- fcc gold: revPBE density of states N(E) averaged over approximately E_F ± 0.2 eV 0.289 states/eV per atom, mean carrier speed at the Fermi energy 13.55 10⁵ m/s, G_H 22.18 GPa, isotropic Young's modulus in the Voigt–Reuss–Hill (VRH) scheme 62.92 GPa, elastic modulus C11 142.0 GPa, elastic modulus C12 121.0 GPa; vs expt.: shear modulus 28 GPa (fcc, polycrystal), Young's modulus 80 GPa (fcc, 298 K), C11 186 GPa (single crystal, 298 K, adiabatic), C12 157 GPa (single crystal, 298 K, adiabatic)
- Mo3CrN4 (space group P-3m1), +1.6% uniaxial strain along [1-100]: PBE+rVV10L density of states N(E) averaged over approximately E_F ± 0.2 eV 0.575 states/eV per atom
- HfNbP₂ (space group P6̄m2), [11̄00] axis strained uniaxially by +1.5%: DFT-PBEsol density of states N(E) averaged over approximately E_F ± 0.2 eV 0.425 states/eV per atom, strain energy E_s 1.993 meV/atom, longitudinal stress in uniaxial tension (+) or compression (−) 2.589 GPa
- WIrO4 (space group P-6m2): LDA (VWN) density of states N(E) averaged over approximately E_F ± 0.2 eV 0.947 states/eV per atom
- HfTiMo₂Si₄ (space group Pm): LAK density of states N(E) averaged over approximately E_F ± 0.2 eV 0.590 states/eV per atom
- Hf₂MoN₃ (space group P3̄m1), biaxial ε_∥ = +1.2%, (0001) plane: DFT (r2SCAN) density of states N(E) averaged over approximately E_F ± 0.2 eV 0.451 states/eV per atom, direction-averaged in-plane stress σ_ip (positive for tension) 2.869 GPa
- SrPb₃ (space group Pm3̄m): DFT (r2SCAN) (remark: doubtful) density of states N(E) averaged over approximately E_F ± 0.2 eV 0.467 states/eV per atom, mean carrier speed at the Fermi energy 4.693 10⁵ m/s
- Li₂InSn (space group Fm3̄m), at a pressure of 8 GPa: AM05 density of states N(E) averaged over approximately E_F ± 0.2 eV 0.241 states/eV per atom